Compound  Space group  Case  Theory  Remark  Result
the reaction cyclo[C(C(C)(CH3))CHCHC(CH)CHCH]* → cyclo[C(C(C)(CH3))CHCHC(C)CHCH]* + H* on Ru(10-11)  -  -  harmonic transition-state theory on RPBE//rev-vdW-DF2  -  log10 k_fwd (s⁻¹) at 200 °C 7.8; log10 k_fwd (s⁻¹) at 300 °C 8.8; log10 k_fwd (s⁻¹) at 400 °C 9.5; common logarithm of the rate constant of the back reaction in s⁻¹ per site, at 300 °C and unit coverages 5.9
amorphous mixed oxide of indium, gallium and zinc in the atomic proportions 1:2:1  -  O atom (bonded to 2 Ga and 1 Zn; 3.35 Å from the defect) at interstitial H (charge -1; as a hydroxyl; nearest metals Ga at 2.3 Å, Zn at 2.3 Å, In at 2.6 Å, Ga at 2.8 Å and Ga at 3.0 Å)  r2SCAN meta-GGA  such values missed their lab check; a learned potential made the glass; it may ionize in a larger cell; metals trap two of the electrons, and in HSE06 such forms are almost never as stable as charge +1  C_Q (e²qQ/h) of ¹⁷O 4.22 MHz; asymmetry parameter η of the electric field gradient tensor 0.09
diamond cubic Si  Fd3̄m, no. 227  N interstitial defect (Nᵢ), charge 0, spin 1/2, about Cs symmetry, nucleus: Si with 4 Si at 2.33 to 2.36 Å, 3.72 Å from the atom with the most spin, mean of 2 alike  r2SCAN on HSE06 geometries  the isotropic part lacks core polarization  isotropic hyperfine interaction with the ²⁹Si nucleus -24.4 MHz; b(²⁹Si) (A∥ = a + 2b) -3.39 MHz
Fe–S bond in gas-phase FeS  -  -  ωB97M-V//ωB97X-D3(BJ)  not checked against measurements  bond strength (BDE, 0 K) 3.02 eV
superlattice built from repeated rutile TiO₂/ZrO₂ (100) bilayers  -  1 and 1 cation planes in turn, stress-free, space group Cmc21  DFT (PBEsol)  not checked against measurements  computed band gap 2.6 eV
reaction Si(SiH₃)₂F-SiH₃ + HF (Si-Si cleavage, aqueous, Si cluster model)  -  extra explicit waters: 3, etchant: 1 M, mechanism: associative  B3LYP-D4/C-PCM  this method missed its lab check; the vibrations don't confirm a saddle  ΔG at 25 °C from the lower to the upper of the two points defining the ωB97M-V barrier 113.1 kJ/mol
an SnS-type monolayer of SnS  -  at +4% strain along the armchair axis with the other axis held, in a form with the polar displacement turned along the zigzag axis, on the polar form's lattice  r2SCAN meta-GGA  not checked against measurements  E − E_polar 360.38 meV per 4-atom cell
symmetric Σ19 [11̄0] (331) tilt boundary of BCC tantalum  -  -  RPBE  the same calculation in r2SCAN missed its lab check; may depend on the cell's size  specific grain boundary energy 1.249 J/m²
V₃B₄  Immm, no. 71  (111) single crystal, in-plane transport perpendicular to [11̄0], fully diffuse surface scattering (p = 0)  r2SCAN + a Boltzmann size-effect model  not checked against measurements; its bulk resistivity comes from a calculation that missed its lab check  electrical resistivity at T = 295 K for a square cross-section interconnect line with 5 nm width 29.4 μΩ·cm; electrical resistivity at T = 295 K for a square cross-section interconnect line with 10 nm width 19.8 μΩ·cm; electrical resistivity at T = 295 K for a square cross-section interconnect line with 20 nm width 14.9 μΩ·cm
cyclo[C(CH₂CH₃)CH₂CH₂CHCHCH]* on Mo(110)  -  -  optB88-vdW//rev-vdW-DF2  the same calculation in rev-vdW-DF2 missed its lab check on binding energies  harmonic ΔG_ads at 200 °C, 10 Pa -1.17 eV; harmonic ΔG_ads at 300 °C, 10 Pa -0.86 eV; harmonic ΔG_ads at 400 °C, 10 Pa -0.56 eV
gaseous TaF5(py)  -  name: pentafluoro(pyridine)tantalum  ωB97X-D3(BJ)  -  vibrational zero-point energy 2.815 eV
beta-Si₃N₄  P6₃/m, no. 176  Si–H defect pair (Si_N–Hᵢ), ground-state structure at each charge state q  DD-r2SCAN  the pair may not be bound; not checked against measurements  P_min (q = +2, EF at VBM), lowest principal value of the elastic dipole tensor Pij (P > 0 for expansion) 7.5 eV; intermediate principal double-force moment of the defect (elastic dipole, positive = expansive), charge +2, Fermi level at the top of the valence band 40.1 eV; P_max(q = +2, EF = E_VBM), largest eigenvalue of the elastic dipole tensor (positive = expansion) 40.1 eV
clean (100)-oriented TiN surface  -  reaction MoF6 → MoF5* + F* at a full inhibitor layer of pyridine (bound by pyridine → C5H4N* + ½ H2; 4.5 per nm²), A = 1.78 nm² per cell  rev-vdW-DF2//r2SCAN+rVV10  not checked against measurements; from a constrained structure, not a true saddle; the top may be a constrained point on the way into the layer  transition-state level, with the zero of energy at the separated reactants -0.74 eV; change in transition-state energy on inhibition, inhibited minus uninhibited, most favourable site on each surface 2.88 eV
amorphous mixed oxide of indium, gallium and zinc in the atomic proportions 4:2:3  -  O atom (of those within 4 Å) whose 1s level changes most at an O vacancy holding two H (charge 0)  LAK ΔSCF on r2SCAN geometries  not checked against measurements; a learned potential made the glass  average O 1s binding energy shift of 5 sites with respect to the O average in the defect-free film -0.44 eV; O 1s chemical shift with respect to the average O 1s binding energy in the defect-free film, lowest of 5 sites -0.73 eV; O 1s BE shift vs. the defect-free film's O mean (highest of 5 sites) 0.06 eV; 1σ scatter in ΔEB(O 1s) over 5 sites 0.35 eV
[AlF(H₂O)₅]2+ = [AlF(OH)(H₂O)₄]+ + H+ (aqueous)  -  -  ωB97M-V/C-PCM//B3LYP-D4 with no outer waters and a literature proton hydration energy  the same calculation in ωB97M-V/SMD missed its lab check  pK_a at 25 °C -6.3
F-doped silicon oxide (SiOF) with 7 at.% F (amorphous Si₃₆F₈O₆₈ model)  -  reaction Si-F + HBr → Si-Br + HF of one molecule with one Si-F bond, local environment of one 1.59 Å bond selected for an energetically low transition state: target Si linked to 1 F and 3 O, outgoing F to 1 Si  r2SCAN on r2SCAN+rVV10 geometries  barely checked against measurements; the glass is a bond-switching model; probably about 0.2 eV too low, to judge by coupled cluster on molecules  reaction barrier measured from the free molecule and the empty glass 1.72 eV; energy barrier relative to the most stable pre-reaction complex at the bond 1.66 eV
Br loss from SiBr₂I⁺ to give SiBrI⁺ in the gas phase  -  -  ωB97M-V//ωB97X-D3(BJ)  not checked against measurements  ΔE_diss(0 K) 3.64 eV
insertion reaction TiF₄ + SiCl₂ → Ti(SiCl₂F)F₃ in the gas phase  -  -  r2SCAN-D4//ωB97X-D3(BJ)  the same calculation in ωB97M-V missed its lab check on transition metals' reaction enthalpies  enthalpy of reaction at 298 K -87.4 kJ/mol
rearranged form of bare β-Ga2O3(010), after replacing 0.7 O per nm² by 2 F each  -  reaction O(surface) + 2 HF(g) → 2 F(surface) + H2O(g), 1.37 nm² cell  HSE06//r2SCAN+rVV10  not checked against measurements; a rebuilt layer, which a real surface needn't reach  avg. reaction energy, zero to current coverage -2.22 eV
Si adatom defect in free-standing monolayer MoTe₂ (2H phase)  -  -  rev-vdW-DF2  the same atoms are lower as another defect; such values missed their lab check  (0/-) level relative to the valence band maximum 1.40 eV; (0/-) level's depth below the conduction band minimum -0.29 eV; vacuum-aligned ε(0/-1) -3.68 eV; (-/2-) level relative to the valence band maximum 1.75 eV; (-/2-) level's depth below the conduction band minimum -0.64 eV; vacuum-aligned ε(-1/-2) -3.33 eV
fifth transition state in the aqueous cleavage of the Si-N bond of Si(NH2)2F-NHSiH3 (a cluster model of silicon nitride) by two HF  -  3 further explicit waters, etchant at 1 mol/L, its parts already together, associative path; at this point: Si-N breaks  ωB97M-V/SMD//B3LYP-D4  -  Wiberg bond index (WBI) for the Si-N bond to the departing group 0.07; IAO-derived charge of the silicon center 1.94 e; leaving-nitrogen IAO charge -1.02 e
free-standing (111) slab of polar orthorhombic (Pca21) Hf₀.₅Zr₀.₅O₂ with 4 cation layers  -  P ∥ c, alt. Hf/Zr planes, F⁻ ads. on (+) face, O swapped for F on (−) face, 1 each per 45 Å²  one-shot HSE06 on r2SCAN+rVV10 orbitals and geometries  not checked against measurements  surface energy per unit area (mean of both faces, relative to the crystal and free HF and H2O at 0 K) 0.8 J/m²; total energy referenced to the monoclinic (P21/c) bulk crystal and isolated HF and H₂O at T = 0 K 335.8 meV per cation; energy of the parent bulk crystal relative to the bulk monoclinic (P21/c) phase 66.1 meV per cation; formation energy per surface charge pair from the bare film and HF, with H₂O as byproduct (negative values are favorable) -2.875 eV; ionization energy shift with respect to the bare film (referenced to the bulk band edge, average of both faces) 0.14 eV
LiNbO₃  R3c, no. 161  LiNbO₃-type crystal, [0001] tensile test, cell otherwise free to relax  r2SCAN meta-GGA  past the first instability in r2SCAN  Li-O bond length (most elongated bond of this type) under a tensile strain of 27.5% 2.909 Å
Al₂SiO₅ in non-crystalline form  -  one Ar atom, guest stationary in the most stable position of one cell, its centre 2.46 Å from the nearest atom of the empty glass, nearest guest–host pair Ar–O at 2.73 Å  r2SCAN+rVV10  a learned potential made the glass  highest harmonic frequency from the guest-only partial Hessian 160 cm^-1; 2nd highest guest harmonic frequency in the frozen-host approximation 140 cm^-1; 3rd highest harmonic frequency of the guest (host atoms fixed) 110 cm^-1
ScAuSi  P6̄m2, no. 187  after r2SCAN structural relaxation  r2SCAN meta-GGA  -  (ρ₀λ)_a, constant mean free path 107 ×10⁻¹⁶ Ω m²; ρ₀λ product along c (constant mean free path approximation) 121 ×10⁻¹⁶ Ω m²; constant-mean-free-path ρλ (harmonic mean over the three principal axes) 112 ×10⁻¹⁶ Ω m²
Si–N bond scission by aqueous HF/HCl in the SiN_x model cluster SiF₃-N(SiH₃)₂  -  3 more waters included explicitly, 1 mol dm⁻³ etchant with its components already associated, proceeds associatively  r2SCAN-D4/SMD//B3LYP-D4  this method missed its lab check  free energy of the pre-reaction complex with respect to the isolated reactants at 25 °C 30.2 kJ/mol; first transition-state free energy referenced to the reactants at infinite separation (silicon–fluorine bond formation, 25 °C) 41.0 kJ/mol; Gibbs free energy at 25 °C of adduct intermediate Int1 referenced to the infinitely separated reactants 28.8 kJ/mol; relative free energy of the second transition structure (H transfer) at 25 °C, with the sum of the isolated reactants set to zero 31.4 kJ/mol; Gibbs free energy of the second intermediate (adduct) relative to the separated reactants at 25 °C 0.0 kJ/mol; third transition-state free energy at 25 °C for silicon–oxygen bond formation with hydrogen transfer, referenced to infinitely separated reactants 9.7 kJ/mol
the gas-phase dissociative ionization e⁻ + Nb(SH)4 → Nb(SH)3⁺ + SH + 2 e⁻  -  -  r2SCAN-D4//ωB97X-D3(BJ)  not checked against measurements  thermochemical reaction threshold ΔE(0 K) 10.79 eV
underdense amorphous InGaZnO₄ of density 4.75 g/cm³  -  O atom (bonded to 1 In, 1 Ga and 1 Zn at 1.85 to 2.04 Å), melt-quench model no. 6, without defects  LAK on r2SCAN geometries  such values missed their lab check; a learned potential made the glass  C_Q (e²qQ/h) of ¹⁷O 4.90 MHz
the gas-phase addition MoOCl4 + NH3 → Mo(NH2)(OH)Cl4  -  -  transition-state theory with Eckart tunneling on ωB97M-V//ωB97X-D3(BJ)  not checked against measurements; may be far slower at low pressure  log10 of the ratio of reaction rate to collision rate at 100 °C in the high-pressure limit -26.1; log10 of the ratio of reaction rate to collision rate at 200 °C in the high-pressure limit -21.5; log10 of the ratio of reaction rate to collision rate at 300 °C in the high-pressure limit -18.5; log10 of the ratio of reaction rate to collision rate at 400 °C in the high-pressure limit -16.3
amorphous SiCN:H dielectric whose H atomic fraction is 21% (represented by Si₄₆N₃₂C₂₆H₂₈)  -  reaction Si-H + HF → Si-F + H2 of one molecule with one Si-H bond, at one 1.49 Å bond picked as typical, with the attacked Si bonded to H at 1.49, N at 1.81, C at 1.94 and C at 2.13 Å, and the leaving H to 1 Si  transition-state theory on r2SCAN+rVV10  not checked against measurements; the glass is a bond-switching model; this glass's gap and easiest reactions may be those of defects; may be several orders of magnitude too high; no tunnelling or back reaction  log10 of the rate constant in s⁻¹ from the pre-reaction complex at 25 °C -20.5; log10 per-bond rate (s⁻¹, equilibrated with 1 bar of gas, 25 °C) -20.5
gas-phase DI process e⁻ + Ir(OAc)₃ → 2e⁻ + Ir(OAc)₂⁺ + OAc  -  -  ωB97M-V//ωB97X-D3(BJ)  not checked against measurements  thermochemical reaction threshold ΔE(0 K) 11.43 eV
Si₀.₅Ge₀.₅(100)-(2×1) surface, each dimer atom capped by one F  -  etch step F2(g) → F (on a further Ge) + F (on a further Si), with the surface's Ge-Si parted (the first reaction of F2 near the Si-Ge back bond of (*Ge)SiF3; once the site has reacted with 2 F2), at a site where one Ge atom starts bonded to Si at 2.36, Ge at 2.43, Ge at 2.44, Ge at 2.45 Å, 1.22 nm² cell  RPBE//r2SCAN+rVV10  not checked against measurements; one random arrangement of the alloy  reactant adsorption energy before reaction (negative means binding) 0.12 eV; reaction energy with the separated reactants as the zero of energy -6.37 eV